Compound; Space group; System; Functional; Remark; Result
a-InGaZnO4 (low density, 5.53 g/cc); -; "O atom (of a hydroxyl; neighbours Ga at 1.95 Å (which has 4 O), Zn at 2.07 Å (5 O), Zn at 2.36 Å (5 O); H at 0.968 Å; 0.97 Å from the defect) at interstitial H (charge +1; as a hydroxyl; nearest metals Ga at 2.3 Å, Zn at 2.6 Å, Zn at 2.9 Å, Zn at 3.6 Å and Zn at 3.6 Å)"; HSE06 ΔSCF on r2SCAN geometries; "a learned potential made the glass; includes a lasting rearrangement of the glass; without the cell's charged background, about 0.2 eV higher per unit of positive charge"; core-electron binding energy shift ΔCEBE of O 1s from the O mean in the defect-free film 1.89 eV
amorphous multicomponent oxide with In, Ga and Zn cations in a mole ratio of 1:3:2; -; "O atom (neighbours Ga at 1.92 Å (which has 4 O), Ga at 1.94 Å (4 O), Zn at 2.00 Å (4 O), In at 2.27 Å (5 O); 2.62 Å from the defect) at an O vacancy holding one H (charge +1; as H on metal; the missing O was bonded to 2 In, 1 Ga and 1 Zn; nearest metals Ga at 1.7 Å, In at 2.1 Å, In at 2.6 Å, Zn at 2.6 Å and Ga at 3.7 Å)"; r2SCAN ΔSCF; "not checked against measurements; a learned potential made the glass; without the cell's charged background, about 0.2 eV higher per unit of positive charge"; core-electron binding energy shift ΔCEBE of O 1s from the O mean in the defect-free film 1.00 eV
amorphous multicomponent oxide with In, Ga and Zn cations in a mole ratio of 3:1:2; -; "O atom (of a hydroxyl; neighbours Zn at 1.99 Å (which has 4 O), In at 2.16 Å (6 O), Ga at 2.30 Å (5 O); H at 0.973 Å; 0.97 Å from the defect) at interstitial H (charge +1; as a hydroxyl; nearest metals Zn at 2.5 Å, In at 2.7 Å, Ga at 2.8 Å, Ga at 3.0 Å and In at 3.1 Å)"; LAK ΔSCF on r2SCAN geometries; "a learned potential made the glass; the structure isn't a minimum in HSE06; without the cell's charged background, about 0.2 eV higher per unit of positive charge"; core-electron binding energy shift ΔCEBE of O 1s from the O mean in the defect-free film 1.91 eV
amorphous multicomponent oxide with In, Ga and Zn cations in a mole ratio of 2:2:1; -; O atom (neighbours Zn at 1.94 Å (which has 4 O), Ga at 1.98 Å (5 O), Ga at 2.00 Å (5 O), In at 2.36 Å (6 O)), defect-free, melt-quenched sample 4; r2SCAN ΔSCF; "not checked against measurements; a learned potential made the glass"; core-electron binding energy shift ΔCEBE of O 1s from the O mean in the defect-free film 0.33 eV
amorphous In-Zn oxide (In:Zn = 1:3); -; "O atom (of a hydroxyl; neighbours Zn at 1.98 Å (which has 3 O), In at 2.18 Å (5 O), Zn at 2.21 Å (5 O); H at 1.012 Å; 1.01 Å from the defect) at an O vacancy holding two H (charge +2; as one H on metal and a hydroxyl; the missing O was bonded to 1 In and 3 Zn; nearest metals Zn at 1.9 Å, Zn at 1.9 Å, In at 2.4 Å, Zn at 2.5 Å and Zn at 3.0 Å)"; r2SCAN ΔSCF; "a learned potential made the glass; without the cell's charged background, about 0.2 eV higher per unit of positive charge"; core-electron binding energy shift ΔCEBE of O 1s from the O mean in the defect-free film 1.31 eV
rutile SnO2; P42/mnm; Al on Sn's site next to Ta on Sn's site, charge 0, atom: O with 1 Ta at 1.95 Å, 1 Al at 2.08 Å and 1 Sn at 2.10 Å, 1.9 Å from the defect; HSE06 ΔSCF on r2SCAN geometries; such values missed their lab check; O 1s core-level shift (CLS) referenced to the ideal bulk crystal 0.05 eV
amorphous In-Ga-Zn oxide (In:Ga:Zn = 1:1:4); -; "O atom (neighbours Zn at 1.92 Å (which has 4 O), Zn at 1.95 Å (4 O), In at 2.15 Å (6 O); 2.3 Å from the defect) at an O vacancy (charge +2; the missing O was bonded to 2 In, 1 Ga and 1 Zn; nearest metals In at 1.9 Å, Zn at 2.0 Å, Ga at 2.4 Å, In at 2.6 Å and Zn at 3.2 Å)"; r2SCAN ΔSCF; "not checked against measurements; a learned potential made the glass; without the cell's charged background, about 0.2 eV higher per unit of positive charge"; core-electron binding energy shift ΔCEBE of O 1s from the O mean in the defect-free film -0.06 eV
monoclinic HfO2; P21/c; Ca on Hf's site, charge -2, atom: O with 2 Hf at 1.96 to 2.04 Å and 1 Ca at 2.21 Å, 2.2 Å from the defect; PBEsol ΔSCF on r2SCAN geometries; such values missed their lab check; "O 1s binding energy shift with respect to the corresponding site in the pristine bulk -1.00 eV; O 1s BE shift referenced to the mean over O sites in the pristine host -1.24 eV"
bilayer model 2 of a-SiO2 on top of a-InGaZnO4; -; "O atom (bonded to 1 H at 0.97 Å and 2 Ga at 1.95 Å; bonded to the added H; 4.1 Å into the amorphous InGaZnO4 from the interface) at N on O's site with added H (charge +4; spin moment 2 μB; 2.6 Å into the amorphous InGaZnO4 from the interface) in a stack"; r2SCAN ΔSCF on HSE06 geometries; "atoms' shifts narrowly missed their lab check; one small model of the interface; the mean of any spin-split line; includes a wider rearrangement of the stack"; O 1s core-level shift relative to the same atom in the defect-free structure 2.66 eV
a-HfO2/a-SiO2 capacitor with TiN(001) top and bottom electrodes and an extra 1.7 O atoms per nm²; -; "O atom (bonded to 1 Ti at 2.06 Å, 2 Hf at 2.14 to 2.21 Å and 1 La at 2.48 Å; bonded to the added La; 2.1 Å into the amorphous HfO2 from the electrode's outer plane) at La on Hf's site (2.9 Å into the amorphous HfO2 from the electrode's outer plane) in a stack"; r2SCAN ΔSCF; "atoms' shifts narrowly missed their lab check; one small model of the interface; includes a wider rearrangement of the stack"; O 1s core-level shift relative to the same atom in the defect-free structure -0.44 eV
SiO2 on Si(001); -; "O atom (bonded to 2 Si at 1.60 to 1.62 Å with an angle of 143°; 3.8 Å from the defect's centre; 0.1 Å into the Si from the interface) at N on Si's site with added H (charge 0; 3.5 Å into the Si from the interface) in a stack"; PBEsol ΔSCF on HSE06 geometries; "atoms' shifts narrowly missed their lab check; one small model of the interface"; "O 1s core-level shift relative to the same atom in the defect-free structure -0.04 eV; O 1s chemical shift due to initial-state effects, relative to the same atom in the defect-free system -0.13 eV; final-state (screening) contribution to the O 1s binding energy shift relative to the same atom in the defect-free structure 0.09 eV"
monoclinic HfO4Zr; Pc; Si atom occupying a Hf lattice site, polar orthorhombic phase, Hf and Zr in alternate (001) planes, charge 0, atom: O with 2 Zr at 2.04 to 2.17 Å and 1 Hf at 2.07 Å, 2.4 Å from the defect; HSE06 ΔSCF on r2SCAN geometries; such values missed their lab check; "O 1s binding energy shift with respect to the corresponding site in the pristine bulk -0.83 eV; O 1s BE shift referenced to the mean over O sites in the pristine host -0.59 eV"
amorphous In-Ga-Zn oxide (In:Ga:Zn = 5:1:6); -; "O atom (neighbours Zn at 1.88 Å (which has 4 O), Zn at 1.92 Å (4 O), In at 2.11 Å (6 O); 3.79 Å from the defect) at an O vacancy holding one H (charge -1; as H on metal; the missing O was bonded to 2 In and 2 Zn; nearest metals Zn at 1.9 Å, In at 2.1 Å, In at 2.1 Å, Zn at 2.5 Å and In at 3.2 Å)"; LAK ΔSCF on r2SCAN geometries; "not checked against measurements; a learned potential made the glass; it may ionize in a larger cell; metals trap two of the electrons, and in HSE06 such forms are almost never as stable as charge +1; without the cell's charged background, about 0.2 eV higher per unit of positive charge"; core-electron binding energy shift ΔCEBE of O 1s from the O mean in the defect-free film -0.41 eV
clean (100)-oriented TiN surface; -; "O atom (bonded to H and C, and to Ti of the surface; donating an H bond to O) of intact adsorbed acetylacetone (enol), coverage 0.86 × 10¹⁴ cm⁻²"; RPBE ΔSCF on r2SCAN+rVV10 geometries; not checked against measurements; core-level O 1s binding-energy shift (relative to O bonded to H and C in gaseous Hacac, after adding the adsorbate-free surface's work function) -3.27 eV
amorphous In-Ga oxide (In:Ga = 3:1); -; "O atom (neighbours Ga at 2.01 Å (which has 5 O), In at 2.18 Å (6 O), In at 2.18 Å (5 O), In at 2.19 Å (6 O); 3.07 Å from the defect) at an O vacancy (charge +2; the missing O was bonded to 3 In and 1 Ga; nearest metals Ga at 1.9 Å, In at 2.3 Å, In at 2.5 Å, In at 2.5 Å and In at 3.4 Å)"; LAK ΔSCF on r2SCAN geometries; "not checked against measurements; a learned potential made the glass; includes a lasting rearrangement of the glass; without the cell's charged background, about 0.2 eV higher per unit of positive charge"; core-electron binding energy shift ΔCEBE of O 1s from the O mean in the defect-free film 0.14 eV
amorphous Ga-Zn mixed oxide with a molar Ga-to-Zn ratio of 1:2; -; "O atom (neighbours Zn at 1.86 Å (which has 3 O), Ga at 1.87 Å (4 O), Ga at 1.97 Å (4 O); 2.21 Å from the defect) at an O vacancy (charge +2; the missing O was bonded to 1 Ga and 3 Zn; nearest metals Ga at 2.1 Å, Zn at 2.2 Å, Zn at 2.4 Å, Zn at 3.1 Å and Zn at 3.1 Å)"; HSE06 ΔSCF on r2SCAN geometries; "not checked against measurements; a learned potential made the glass; without the cell's charged background, about 0.2 eV higher per unit of positive charge"; core-electron binding energy shift ΔCEBE of O 1s from the O mean in the defect-free film 0.67 eV
bixbyite In2O3; Ia-3; native O interstitial adjacent to a Zr atom occupying an In lattice site, charge +1, on the In site with 6 O at 2.13 to 2.23 Å, atom: O with 1 O at 1.48 Å, 1 Zr at 2.14 Å and 2 In at 2.18 to 2.30 Å, bonded to the defect's own O; HSE06 ΔSCF on r2SCAN geometries; such values missed their lab check; O 1s core-level shift (CLS) referenced to the ideal bulk crystal 3.13 eV
amorphous Al2O3 with 7.2 OH groups/nm²; -; O atom (bonded to Mo) of intact adsorbed MoOCl4, coverage 0.90 × 10¹⁴ cm⁻²; r2SCAN ΔSCF on r2SCAN+rVV10 geometries; "not checked against measurements; one small patch, and a learned potential made the glass; the surface is metastable, as it has a lower form; less sure, as electrons probably drifted into a level that the hole pulls down"; "ΔEB(O 1s) relative to Mo-bonded O in MoOCl4 gas -2.11 eV; screening term in ΔEB(O 1s) relative to Mo-bound O in MoOCl4(g) -1.12 eV"
amorphous multicomponent oxide with In, Ga and Zn cations in a mole ratio of 4:1:1; -; "O atom (of a hydroxyl; neighbours In at 2.16 Å (which has 6 O), Zn at 2.21 Å (5 O), In at 2.40 Å (5 O); H at 1.002 Å; 1.0 Å from the defect) at interstitial H (charge -1; as a hydroxyl; nearest metals In at 2.6 Å, In at 2.6 Å, Zn at 2.7 Å, In at 2.8 Å and In at 2.8 Å)"; LAK ΔSCF on r2SCAN geometries; "a learned potential made the glass; metals trap two of the electrons, and in HSE06 such forms are almost never as stable as charge +1; without the cell's charged background, about 0.2 eV higher per unit of positive charge"; core-electron binding energy shift ΔCEBE of O 1s from the O mean in the defect-free film 0.53 eV
amorphous In-Zn mixed oxide with a molar In-to-Zn ratio of 1:1; -; O atom (neighbours In at 2.01 Å (which has 5 O), Zn at 2.08 Å (4 O), In at 2.12 Å (6 O), In at 2.38 Å (6 O)), defect-free, melt-quenched sample 2; LAK ΔSCF on r2SCAN geometries; "not checked against measurements; a learned potential made the glass"; core-electron binding energy shift ΔCEBE of O 1s from the O mean in the defect-free film -0.13 eV
amorphous In-Ga-Zn oxide (In:Ga:Zn = 2:1:3); -; O atom (neighbours Zn at 2.01 Å (which has 4 O), In at 2.14 Å (5 O), In at 2.14 Å (5 O), In at 2.37 Å (5 O)), defect-free, quenched sample 2; LAK ΔSCF on r2SCAN geometries; "not checked against measurements; a learned potential made the glass"; core-electron binding energy shift ΔCEBE of O 1s from the O mean in the defect-free film 0.00 eV
SiO2 on the basal planes of 4H-SiC; -; "O atom (bonded to 2 Si at 1.59 to 1.63 Å with an angle of 127°; 1.6 Å from the defect's centre; 2.8 Å into the amorphous SiO2 from the interface at the Si face (0001) of 4H-SiC) at a Si dangling bond (backed by three O) (charge +1; 4.3 Å into the amorphous SiO2 from the interface at the Si face (0001) of 4H-SiC) in a stack"; HSE06 ΔSCF; "atoms' shifts narrowly missed their lab check; one small model of the interface"; O 1s core-level shift relative to the same atom in the defect-free structure 1.56 eV
amorphous In-Ga mixed oxide with a molar In-to-Ga ratio of 2:1; -; O atom (neighbours Ga at 1.91 Å (which has 4 O), Ga at 1.92 Å (4 O), In at 2.24 Å (6 O), In at 2.26 Å (6 O)), defect-free, melt-quenched sample 1; LAK ΔSCF on r2SCAN geometries; "not checked against measurements; a learned potential made the glass"; core-electron binding energy shift ΔCEBE of O 1s from the O mean in the defect-free film 0.96 eV
Si(001) channel with Al-doped HfO2/SiO2 as gate dielectric; -; "O atom (bonded to 2 Si at 1.59 to 1.66 Å with an angle of 150°; 3.3 Å from the defect's centre; 1.0 Å into the amorphous SiO2 from the Si/SiO2 interface at the channel's upper face) at a Si dangling bond (backed by three Si) (charge -1; 0.3 Å into the Si from the Si/SiO2 interface at the channel's upper face) in a stack"; PBEsol ΔSCF on HSE06 geometries; "atoms' shifts narrowly missed their lab check; one small model of the interface"; "O 1s core-level shift relative to the same atom in the defect-free structure -0.44 eV; O 1s chemical shift due to initial-state effects, relative to the same atom in the defect-free system -0.41 eV; final-state (screening) contribution to the O 1s binding energy shift relative to the same atom in the defect-free structure -0.03 eV"
α-cristobalite SiO2(101) surface with 4.9 single silanol groups per nm²; -; "O atom (in C4H9AlO; bonded to C and Al; accepting an H bond from O) of the adsorbed product of the step O-AlMe(OiPr)* + H → O-AlMe(OCMe2)* + H2 (earlier: AlMe2(OiPr) monomer binds at O-H and loses Me as CH4), coverage 0.61 × 10¹⁴ cm⁻²"; HSE06 ΔSCF on r2SCAN+rVV10 geometries; "not checked against measurements; the product may have lower forms"; O 1s BE shift (ref. O bound to C and Al in DMAI vapor) 0.29 eV
amorphous In-Ga mixed oxide with a molar In-to-Ga ratio of 1:1; -; "O atom (neighbours Ga at 1.83 Å (which has 4 O), Ga at 1.92 Å (4 O), In at 2.12 Å (5 O); 3.94 Å from the defect) at an O vacancy (charge +2; the missing O was bonded to 1 In and 2 Ga; nearest metals Ga at 1.7 Å, Ga at 1.8 Å, In at 2.1 Å, Ga at 3.0 Å and Ga at 3.2 Å)"; r2SCAN ΔSCF; "not checked against measurements; a learned potential made the glass; without the cell's charged background, about 0.2 eV higher per unit of positive charge"; core-electron binding energy shift ΔCEBE of O 1s from the O mean in the defect-free film 0.55 eV
TaN(001)/a-SiO2/TaN(001) MIM structure with 4.0 added oxygen atoms per nm²; -; "O atom (bonded to 2 Si at 1.61 to 1.63 Å with an angle of 146°; 5.3 Å into the amorphous SiO2 from the electrode's outer plane) in a stack"; PBEsol ΔSCF on r2SCAN geometries; "atoms' shifts narrowly missed their lab check; one small model of the interface; the shift's zero is unsure by a few tenths of an eV"; "ΔEB(O 1s) relative to the a-SiO2 average taken 3–5.5 Å from the metal electrode 0.18 eV; O 1s core-level shift in the initial-state approximation with respect to the mean line in the amorphous SiO2 between 3 and 5.5 Å from the metal 0.13 eV; core-hole screening contribution to the O 1s shift with respect to the average line in the amorphous SiO2 between 3 and 5.5 Å from the metal 0.05 eV"
amorphous multicomponent oxide with In, Ga and Zn cations in a mole ratio of 1:4:1; -; "O atom (neighbours Ga at 1.82 Å (which has 3 O), Ga at 1.84 Å (4 O); 2.78 Å from the defect) at an O vacancy (charge 0; the missing O was bonded to 1 In and 2 Ga; nearest metals Ga at 1.6 Å, Ga at 1.7 Å, In at 2.0 Å, Ga at 3.0 Å and Ga at 3.3 Å)"; LAK ΔSCF on r2SCAN geometries; "not checked against measurements; a learned potential made the glass"; core-electron binding energy shift ΔCEBE of O 1s from the O mean in the defect-free film -0.44 eV
amorphous In-Ga-Zn oxide (In:Ga:Zn = 3:1:1); -; "O atom (neighbours Ga at 1.85 Å (which has 4 O), Ga at 1.88 Å (4 O), Zn at 1.93 Å (4 O); 2.44 Å from the defect) at interstitial H (charge -1; as H on metal; nearest metals In at 1.8 Å, Ga at 1.8 Å, In at 3.1 Å, Ga at 3.1 Å and In at 3.4 Å)"; LAK ΔSCF on r2SCAN geometries; "not checked against measurements; a learned potential made the glass; usually not the lowest form at this charge; without the cell's charged background, about 0.2 eV higher per unit of positive charge"; core-electron binding energy shift ΔCEBE of O 1s from the O mean in the defect-free film 0.05 eV
tetragonal SrTiO3; I4/mcm; W on Ti's site, charge +2, atom: O with 1 W at 1.91 Å, 1 Ti at 2.08 Å and 4 Sr at 2.72 to 2.92 Å, 1.9 Å from the defect; r2SCAN ΔSCF; such values missed their lab check; "O 1s binding energy shift with respect to the corresponding site in the pristine bulk 0.69 eV; O 1s BE shift referenced to the mean over O sites in the pristine host 0.69 eV; initial-state O 1s binding-energy shift with respect to the corresponding site in the pristine crystal 0.65 eV; final-state contribution to the O 1s core-level shift relative to the same site in the perfect crystal 0.04 eV"
bare W(110); -; "O atom (in C6H15O3Si; bonded to C and Si, and to W of the surface; one of 2 alike) of reacted Si(OEt)4 (split into C6H15O3Si (on W) and C2H5O (on W)), coverage 0.88 per nm²"; PBEsol ΔSCF on r2SCAN+rVV10 geometries; "not checked against measurements; other products may be lower"; core-level O 1s binding-energy shift (relative to O bonded to C and Si in gaseous Si(OEt)4, after adding the adsorbate-free surface's work function) -0.40 eV
hydroxylated hexagonal La2O3(0001) (10.0 OH/nm²); -; "O atom (in CH3O3S; bonded to S, and to 2 La of the surface; accepting an H bond from O) of the adsorbed product of the step OH* + MeSO3H → O3SMe* + H2O, coverage 0.83 × 10¹⁴ cm⁻²"; r2SCAN ΔSCF on r2SCAN+rVV10 geometries; "its lab check passed, but had no case like this; one of several forms of this termination; the surface is metastable, as it has a lower form; the substrate's O line converged slowly; the product may have lower forms; a little less sure, as it converged slowly"; "O 1s binding energy shift relative to the substrate peak 4.05 eV; O 1s final-state shift vs. the substrate line 1.45 eV"